At the PBEsol level, orthorhombic Sc3Hf2TaRu6 (Cmmm, orthorhombic) shows a cell volume per atom of 16.0 Å^3/atom.